| formula | space group | case | functional | computed band gap [eV] | measured |
|---|---|---|---|---|---|
| Mo1 S3 Sr1 | Pm-3m | pressure: 6 GPa | DFT-HSE06 | 0.00 | - |
| cubic NaTaO3 | Pm-3m | - | B3LYP | 4.05 | NaTaO3 (orthorhombic, Pnma): band gap 4.1 eV (direct) |
| Nb2 Pt1 V1 | P42/mmc | nonmagnetic calculation | optB86b-vdW | 0.00 | - |
| Cu4 Sn2 Sr1 | I4/mcm | ε_biax = -1.2% in the (001) plane | DFT-HSE06 | 0.00 | - |
| B3 Ga5 N7 P1 | P3m1 | - | TM | 0.00 | - |
| Al1 Cd1 Pt6 | P4/mmm | - | DFT-HSE06 | 0.00 | - |
| Mg2 Ni9 Sc1 | R-3m | ε_biax = +1% in the (0001) plane | GAM | 0.00 | - |
| C1 S2 Sc4 Se1 | Imma | Imma-type order, 62% pairs of dissimilar atoms | DFT-PBEsol | 0.00 | - |